First-principles data

According to PBEsol, cubic TiNiCuZn (F-43m) has a V/N of 13 Å3/atom.